Q: What does r2SCAN meta-GGA give for Zr6NiGa2 (P-62m) (element: Ni)?
A: The average Ni 2p3/2 screening shift is -0.16 eV.